Computed values

PET-MAD-S 1.6 (machine-learned potential) gives Cd2AsCl in P3m1 an atomic volume of 29.4 Å3/atom.
LDA gives Co₂CuGe₂ in Pmma a density of electronic states g(E) within roughly 0.4 eV on either side of the Fermi level of 0.659 states/eV per atom and a largest atomic spin magnetic moment of 0.004 Bohr magnetons.
PET-OMat-S (machine-learned potential) predicts that Cu₂Ni₂PtCo in P3m1 (2 + 2 superlattice) has an atomic volume of 12.2 Å3/atom.
LDA gives HfZrCo4 in F-43m (1 + 1 superlattice) an E_form of -0.41 eV per atom.